Computed values

compound  space group  case  method  remark  cell spin magnetic moment [μ_B]
CoIrRu2  P-6m2  Pt_Co defect, doped with 25% platinum  r2SCAN  doubtful  4.555